Computed values

gaseous AsCl, name: arsenic monochloride by binary-encounter-Bethe (BEB) theory on Hartree-Fock orbitals with an ωB97M-V threshold (remark: not checked against measurements) -> 10 eV total electron ionisation (EI) cross-section 0.243 Å², 12 eV total electron ionisation (EI) cross-section 0.723 Å², 15 eV total electron ionisation (EI) cross-section 1.78 Å², 20 eV total electron ionisation (EI) cross-section 3.61 Å², 30 eV total electron ionisation (EI) cross-section 5.79 Å², 50 eV total electron ionisation (EI) cross-section 7.20 Å²
gaseous HfClBr, name: bromochlorohafnium by binary-encounter-Bethe (BEB) theory on Hartree-Fock orbitals with an ωB97M-V threshold (remark: not checked against measurements; Hartree-Fock's electronic state may differ from DFT's; spin-contaminated) -> 10 eV total electron ionisation (EI) cross-section 0.461 Å², 12 eV total electron ionisation (EI) cross-section 1.03 Å², 15 eV total electron ionisation (EI) cross-section 3.02 Å², 20 eV total electron ionisation (EI) cross-section 6.13 Å², 30 eV total electron ionisation (EI) cross-section 9.53 Å², 50 eV total electron ionisation (EI) cross-section 11.7 Å²
gaseous MoOF, name: fluorooxomolybdenum by binary-encounter-Bethe (BEB) theory on Hartree-Fock orbitals with an ωB97M-V threshold (remark: not checked against measurements; Hartree-Fock's electronic state may differ from DFT's) -> 10 eV total electron ionisation (EI) cross-section 0.150 Å², 12 eV total electron ionisation (EI) cross-section 0.350 Å², 15 eV total electron ionisation (EI) cross-section 0.809 Å², 20 eV total electron ionisation (EI) cross-section 2.00 Å², 30 eV total electron ionisation (EI) cross-section 3.94 Å², 50 eV total electron ionisation (EI) cross-section 5.67 Å²
gaseous CHClBrI, name: bromochloroiodomethane by binary-encounter-Bethe (BEB) theory on Hartree-Fock orbitals with an ωB97M-V threshold (remark: not checked against measurements) -> 10 eV total electron ionisation (EI) cross-section 0.0565 Å², 12 eV total electron ionisation (EI) cross-section 0.838 Å², 15 eV total electron ionisation (EI) cross-section 2.99 Å², 20 eV total electron ionisation (EI) cross-section 6.43 Å², 30 eV total electron ionisation (EI) cross-section 10.7 Å², 50 eV total electron ionisation (EI) cross-section 13.7 Å²
gaseous AlClBr, name: bromochloroaluminium by binary-encounter-Bethe (BEB) theory on Hartree-Fock orbitals with an ωB97M-V threshold (remark: not checked against measurements) -> 10 eV total electron ionisation (EI) cross-section 0.222 Å², 12 eV total electron ionisation (EI) cross-section 0.580 Å², 15 eV total electron ionisation (EI) cross-section 2.10 Å², 20 eV total electron ionisation (EI) cross-section 4.82 Å², 30 eV total electron ionisation (EI) cross-section 7.92 Å², 50 eV total electron ionisation (EI) cross-section 9.94 Å²
gaseous SnH2(NH2)2, name: diamidodihydridotin by binary-encounter-Bethe (BEB) theory on Hartree-Fock orbitals with an ωB97M-V threshold (remark: not checked against measurements) -> 10 eV total electron ionisation (EI) cross-section 0.119 Å², 12 eV total electron ionisation (EI) cross-section 0.439 Å², 15 eV total electron ionisation (EI) cross-section 1.61 Å², 20 eV total electron ionisation (EI) cross-section 3.81 Å², 30 eV total electron ionisation (EI) cross-section 6.90 Å², 50 eV total electron ionisation (EI) cross-section 9.28 Å²
gaseous WHF4, name: tetrafluorohydridotungsten by binary-encounter-Bethe (BEB) theory on Hartree-Fock orbitals with an ωB97M-V threshold (remark: not checked against measurements; Hartree-Fock's electronic state may differ from DFT's) -> 10 eV total electron ionisation (EI) cross-section 0.0125 Å², 12 eV total electron ionisation (EI) cross-section 0.0988 Å², 15 eV total electron ionisation (EI) cross-section 0.221 Å², 20 eV total electron ionisation (EI) cross-section 0.873 Å², 30 eV total electron ionisation (EI) cross-section 3.27 Å², 50 eV total electron ionisation (EI) cross-section 5.88 Å²
gaseous PBr, name: phosphorus monobromide by binary-encounter-Bethe (BEB) theory on Hartree-Fock orbitals with an ωB97M-V threshold (remark: not checked against measurements) -> 10 eV total electron ionisation (EI) cross-section 0.231 Å², 12 eV total electron ionisation (EI) cross-section 0.706 Å², 15 eV total electron ionisation (EI) cross-section 2.03 Å², 20 eV total electron ionisation (EI) cross-section 4.04 Å², 30 eV total electron ionisation (EI) cross-section 6.34 Å², 50 eV total electron ionisation (EI) cross-section 7.75 Å²
gaseous In(SH), name: (sulfanyl)indium by binary-encounter-Bethe (BEB) theory on Hartree-Fock orbitals with an ωB97M-V threshold (remark: not checked against measurements) -> 10 eV total electron ionisation (EI) cross-section 0.482 Å², 12 eV total electron ionisation (EI) cross-section 1.41 Å², 15 eV total electron ionisation (EI) cross-section 2.93 Å², 20 eV total electron ionisation (EI) cross-section 4.99 Å², 30 eV total electron ionisation (EI) cross-section 7.16 Å², 50 eV total electron ionisation (EI) cross-section 8.67 Å²
gaseous WO2Br, name: bromodioxotungsten by binary-encounter-Bethe (BEB) theory on Hartree-Fock orbitals with an ωB97M-V threshold (remark: not checked against measurements; Hartree-Fock's electronic state may differ from DFT's) -> 10 eV total electron ionisation (EI) cross-section 0.00236 Å², 12 eV total electron ionisation (EI) cross-section 0.127 Å², 15 eV total electron ionisation (EI) cross-section 0.915 Å², 20 eV total electron ionisation (EI) cross-section 3.12 Å², 30 eV total electron ionisation (EI) cross-section 6.26 Å², 50 eV total electron ionisation (EI) cross-section 8.95 Å²
gaseous Mg(tBu)Cl, name: (tert-butyl)chloromagnesium by binary-encounter-Bethe (BEB) theory on Hartree-Fock orbitals with an ωB97M-V threshold (remark: not checked against measurements) -> 10 eV total electron ionisation (EI) cross-section 0.343 Å², 12 eV total electron ionisation (EI) cross-section 0.811 Å², 15 eV total electron ionisation (EI) cross-section 2.67 Å², 20 eV total electron ionisation (EI) cross-section 6.63 Å², 30 eV total electron ionisation (EI) cross-section 12.0 Å², 50 eV total electron ionisation (EI) cross-section 16.2 Å²
gaseous MoH2Cl2, name: dichlorodihydridomolybdenum by binary-encounter-Bethe (BEB) theory on Hartree-Fock orbitals with an ωB97M-V threshold (remark: not checked against measurements; Hartree-Fock's electronic state may differ from DFT's) -> 10 eV total electron ionisation (EI) cross-section 0.0591 Å², 12 eV total electron ionisation (EI) cross-section 0.200 Å², 15 eV total electron ionisation (EI) cross-section 1.16 Å², 20 eV total electron ionisation (EI) cross-section 4.08 Å², 30 eV total electron ionisation (EI) cross-section 7.75 Å², 50 eV total electron ionisation (EI) cross-section 10.6 Å²
gaseous AlMe3(NMe3), name: trimethyl(trimethylamine)aluminium by binary-encounter-Bethe (BEB) theory on Hartree-Fock orbitals with an ωB97M-V threshold (remark: not checked against measurements) -> 10 eV total electron ionisation (EI) cross-section 0.449 Å², 12 eV total electron ionisation (EI) cross-section 1.27 Å², 15 eV total electron ionisation (EI) cross-section 3.23 Å², 20 eV total electron ionisation (EI) cross-section 8.30 Å², 30 eV total electron ionisation (EI) cross-section 15.7 Å², 50 eV total electron ionisation (EI) cross-section 21.7 Å²
gaseous SnCl2(NMe3), name: dichloro(trimethylamine)tin by binary-encounter-Bethe (BEB) theory on Hartree-Fock orbitals with an ωB97M-V threshold (remark: not checked against measurements) -> 10 eV total electron ionisation (EI) cross-section 0.299 Å², 12 eV total electron ionisation (EI) cross-section 0.951 Å², 15 eV total electron ionisation (EI) cross-section 3.25 Å², 20 eV total electron ionisation (EI) cross-section 7.79 Å², 30 eV total electron ionisation (EI) cross-section 14.2 Å², 50 eV total electron ionisation (EI) cross-section 19.4 Å²
gaseous GaH2(NEtMe), name: (ethylmethylamido)dihydridogallium by binary-encounter-Bethe (BEB) theory on Hartree-Fock orbitals with an ωB97M-V threshold (remark: not checked against measurements) -> 10 eV total electron ionisation (EI) cross-section 0.322 Å², 12 eV total electron ionisation (EI) cross-section 0.726 Å², 15 eV total electron ionisation (EI) cross-section 1.99 Å², 20 eV total electron ionisation (EI) cross-section 5.04 Å², 30 eV total electron ionisation (EI) cross-section 9.52 Å², 50 eV total electron ionisation (EI) cross-section 13.3 Å²
gaseous MoCl2(NH2), name: amidodichloromolybdenum by binary-encounter-Bethe (BEB) theory on Hartree-Fock orbitals with an ωB97M-V threshold (remark: not checked against measurements; Hartree-Fock's electronic state may differ from DFT's) -> 10 eV total electron ionisation (EI) cross-section 0.0987 Å², 12 eV total electron ionisation (EI) cross-section 0.343 Å², 15 eV total electron ionisation (EI) cross-section 1.87 Å², 20 eV total electron ionisation (EI) cross-section 5.02 Å², 30 eV total electron ionisation (EI) cross-section 9.12 Å², 50 eV total electron ionisation (EI) cross-section 12.4 Å²
gaseous Sn(O2CH)2, name: bis(formato)tin by binary-encounter-Bethe (BEB) theory on Hartree-Fock orbitals with an ωB97M-V threshold (remark: not checked against measurements) -> 10 eV total electron ionisation (EI) cross-section 0.0380 Å², 12 eV total electron ionisation (EI) cross-section 0.355 Å², 15 eV total electron ionisation (EI) cross-section 1.16 Å², 20 eV total electron ionisation (EI) cross-section 3.15 Å², 30 eV total electron ionisation (EI) cross-section 6.88 Å², 50 eV total electron ionisation (EI) cross-section 10.4 Å²
gaseous Zr(SiMe3)Cl3, name: trichloro(trimethylsilyl)zirconium by binary-encounter-Bethe (BEB) theory on Hartree-Fock orbitals with an ωB97M-V threshold (remark: not checked against measurements; Hartree-Fock's electronic state may differ from DFT's) -> 10 eV total electron ionisation (EI) cross-section 0.325 Å², 12 eV total electron ionisation (EI) cross-section 0.772 Å², 15 eV total electron ionisation (EI) cross-section 2.93 Å², 20 eV total electron ionisation (EI) cross-section 9.10 Å², 30 eV total electron ionisation (EI) cross-section 17.2 Å², 50 eV total electron ionisation (EI) cross-section 23.5 Å²
gaseous RhI4, name: rhodium tetraiodide by binary-encounter-Bethe (BEB) theory on Hartree-Fock orbitals with an ωB97M-V threshold (remark: not checked against measurements; its ionization threshold is unsure; Hartree-Fock's electronic state may differ from DFT's) -> 10 eV total electron ionisation (EI) cross-section 0.178 Å², 12 eV total electron ionisation (EI) cross-section 2.18 Å², 15 eV total electron ionisation (EI) cross-section 6.53 Å², 20 eV total electron ionisation (EI) cross-section 12.5 Å², 30 eV total electron ionisation (EI) cross-section 19.3 Å², 50 eV total electron ionisation (EI) cross-section 23.5 Å²
gaseous WHCl3, name: trichlorohydridotungsten by binary-encounter-Bethe (BEB) theory on Hartree-Fock orbitals with an ωB97M-V threshold (remark: not checked against measurements; Hartree-Fock's electronic state may differ from DFT's) -> 10 eV total electron ionisation (EI) cross-section 0.237 Å², 12 eV total electron ionisation (EI) cross-section 0.559 Å², 15 eV total electron ionisation (EI) cross-section 1.63 Å², 20 eV total electron ionisation (EI) cross-section 5.17 Å², 30 eV total electron ionisation (EI) cross-section 9.70 Å², 50 eV total electron ionisation (EI) cross-section 13.2 Å²
gaseous Mo(PF3)4, name: tetrakis(trifluorophosphine)molybdenum by binary-encounter-Bethe (BEB) theory on Hartree-Fock orbitals with an ωB97M-V threshold (remark: not checked against measurements; Hartree-Fock's electronic state may differ from DFT's) -> 10 eV total electron ionisation (EI) cross-section 0.358 Å², 12 eV total electron ionisation (EI) cross-section 1.19 Å², 15 eV total electron ionisation (EI) cross-section 2.41 Å², 20 eV total electron ionisation (EI) cross-section 4.81 Å², 30 eV total electron ionisation (EI) cross-section 11.8 Å², 50 eV total electron ionisation (EI) cross-section 19.7 Å²
gaseous GaMe3(NMe3), name: trimethyl(trimethylamine)gallium by binary-encounter-Bethe (BEB) theory on Hartree-Fock orbitals with an ωB97M-V threshold (remark: not checked against measurements) -> 10 eV total electron ionisation (EI) cross-section 0.443 Å², 12 eV total electron ionisation (EI) cross-section 1.21 Å², 15 eV total electron ionisation (EI) cross-section 2.93 Å², 20 eV total electron ionisation (EI) cross-section 7.84 Å², 30 eV total electron ionisation (EI) cross-section 15.1 Å², 50 eV total electron ionisation (EI) cross-section 21.3 Å²
gaseous SiMe3(tBu), name: (tert-butyl)trimethylsilane by binary-encounter-Bethe (BEB) theory on Hartree-Fock orbitals with an ωB97M-V threshold (remark: not checked against measurements) -> 10 eV total electron ionisation (EI) cross-section 0.117 Å², 12 eV total electron ionisation (EI) cross-section 0.539 Å², 15 eV total electron ionisation (EI) cross-section 2.21 Å², 20 eV total electron ionisation (EI) cross-section 7.43 Å², 30 eV total electron ionisation (EI) cross-section 15.1 Å², 50 eV total electron ionisation (EI) cross-section 21.3 Å²
gaseous MgH(OEt), name: ethoxohydridomagnesium by binary-encounter-Bethe (BEB) theory on Hartree-Fock orbitals with an ωB97M-V threshold (remark: not checked against measurements) -> 10 eV total electron ionisation (EI) cross-section 0.232 Å², 12 eV total electron ionisation (EI) cross-section 1.11 Å², 15 eV total electron ionisation (EI) cross-section 2.41 Å², 20 eV total electron ionisation (EI) cross-section 4.83 Å², 30 eV total electron ionisation (EI) cross-section 8.11 Å², 50 eV total electron ionisation (EI) cross-section 10.6 Å²